## CdGaSbSe (R3m)
r2SCAN results
hole effective mass (harmonic mean over directions): 0.100 m₀

## orthorhombic Ca₄BiTe₂Br (No. 66)
BLYP+D3(BJ) results
hole effective mass (harmonic mean over directions): 0.291 m₀

## hexagonal SnZnS₂ (No. 186)
rVV10 results
hole effective mass (harmonic mean over directions): 0.544 m₀

## CdMg3Te4 (Pmm2)
mTASK results
hole effective mass (harmonic mean over directions): 0.660 m₀

## monoclinic InAlTe₂S (No. 8)
r²SCAN+D3(BJ) results
hole effective mass (harmonic mean over directions): 0.423 m₀
isotropic shear modulus μ (Hill approximation): 12.29 GPa
isotropic Young's modulus in the Voigt–Reuss–Hill (VRH) scheme: 32.21 GPa
InAlS₃–InAlTe₃ mixing energy (Cmc21 endmembers as reference): 58.07 meV atom⁻¹
Poisson's ratio νH in the Hill approximation: 0.311

## tetragonal Al₅PSb₄ (No. 82)
mTASK results
hole effective mass (harmonic mean over directions): 0.296 m₀

## monoclinic K₂SrZn₂SeS₃ (No. 8)
r2SCAN results
remark: doubtful
hole effective mass (harmonic mean over directions): 0.938 m₀

## trigonal BiSeBr (No. 156)
rVV10 results
hole effective mass (harmonic mean over directions): 0.828 m₀

## InGaSeTe (P63mc)
r²SCAN+D3(BJ) results
hole effective mass (harmonic mean over directions): 0.236 m₀

## orthorhombic Zn₆Se₄TeS (No. 21)
OFR2 results
hole effective mass (harmonic mean over directions): 0.304 m₀

## monoclinic ScInS₃ (No. 11), sheet, 2 layers
LDA results
hole effective mass (harmonic mean over directions): 1.647 m₀

## BaCaZnP2 (Cmc21)
PBEsol results
hole effective mass (harmonic mean over directions): 0.563 m₀
isotropic shear modulus μ (Hill approximation): 33.39 GPa
isotropic Young's modulus in the Voigt–Reuss–Hill (VRH) scheme: 82.84 GPa
Poisson's ratio νH in the Hill approximation: 0.240
vL (polycrystal): 4.810 km s⁻¹

## WMoS3Se (C2/m), sheet, 2 layers
LDA results
hole effective mass (harmonic mean over directions): 1.302 m₀

## rhombohedral Y₆LaSbO₁₂ (No. 148)
PBEsol results
hole effective mass (harmonic mean over directions): 1.808 m₀

## orthorhombic KTlInF₇ (No. 38)
r2SCAN results
remark: doubtful
hole effective mass (harmonic mean over directions): 4.123 m₀

## tetragonal Hf₂Pt₂GaBi (No. 122)
PBEsol results
hole effective mass (harmonic mean over directions): 0.368 m₀

## monoclinic Cs₂GeBr₃Cl₂I (No. 8)
mBEEF results
hole effective mass (harmonic mean over directions): 1.226 m₀

## orthorhombic Pt₄Se₃SO₁₆ (No. 44)
r²SCAN+D3(BJ) results
hole effective mass (harmonic mean over directions): 2.550 m₀

## orthorhombic PdPtF₈ (No. 44)
HSEsol results
remark: doubtful
hole effective mass (harmonic mean over directions): 3.984 m₀

## monoclinic HgAl₃GaSb₄Te (No. 6)
PBEsol results
hole effective mass (harmonic mean over directions): 0.107 m₀
HgGa₄Sb₄Te–HgAl₄Sb₄Te mixing energy (R3m endmembers as reference): 0.431 meV atom⁻¹

## trigonal Ba₂SrS₃ (No. 164)
AM05 results
hole effective mass (harmonic mean over directions): 0.535 m₀
isotropic shear modulus μ (Hill approximation): 27.87 GPa
isotropic Young's modulus in the Voigt–Reuss–Hill (VRH) scheme: 69.62 GPa
C11: 80.45 GPa
C12: 25.05 GPa

## orthorhombic CsKNiCl₅ (No. 44)
r2SCAN results
hole effective mass (harmonic mean over directions): 1.735 m₀
maximum local spin moment: 0.853 μ_B

## rhombohedral SiC (No. 160), sheet, 2 layers
TASK results
hole effective mass (harmonic mean over directions): 1.048 m₀

## RbKMg6Cd2P6 (Fmm2)
LDA results
remark: doubtful
hole effective mass (harmonic mean over directions): 0.537 m₀

## BaSnPbTe3 (C2/m)
BLYP results
hole effective mass (harmonic mean over directions): 0.276 m₀

## triclinic HgTeCl (No. 2), sheet, 3 layers
mBEEF results
hole effective mass (harmonic mean over directions): 0.247 m₀

## trigonal KIrS₂ (No. 164)
r²SCAN+SOC results
hole effective mass (harmonic mean over directions): 1.056 m₀

## Cu2In2SiGeSe8 (C2)
OFR2 results
hole effective mass (harmonic mean over directions): 0.430 m₀

## monoclinic CdHgZn₃S₅ (No. 6)
PBEsol results
hole effective mass (harmonic mean over directions): 0.351 m₀
Hg₂Zn₃S₅–Cd₂Zn₃S₅ mixing energy (R3m endmembers as reference): -0.300 meV atom⁻¹

## orthorhombic K₂TeI₂Br₂ (No. 69)
AM05 results
hole effective mass (harmonic mean over directions): 2.232 m₀
K₂TeI₄–K₂TeBr₄ mixing energy (I4/mmm endmembers as reference): -0.386 meV atom⁻¹

## tetragonal Mg₂SnSiAs₄ (No. 82)
mTASK results
hole effective mass (harmonic mean over directions): 0.388 m₀

## rhombohedral RbNbI₆ (No. 148)
sX-LDA results
remark: doubtful
hole effective mass (harmonic mean over directions): 0.532 m₀